Calculated properties

the homogeneous gas-phase protolytic reaction between MoI4 and HCl producing MoClI3 and HI was studied in ωB97X-D3(BJ), where its length of the first reactant's molybdenum–iodine bond undergoing reaction equals 2.53 angstrom, its BO_Mayer(Mo–I) of the reacting bond in reactant 1 equals 1.28, its Hirshfeld atomic charge on molybdenum in reactant 1 equals 0.34 e, its length of the reacting H–Cl bond in the second reactant equals 1.28 angstrom and its Mayer bond order of the second reactant's reacting hydrogen–chlorine bond equals 0.99.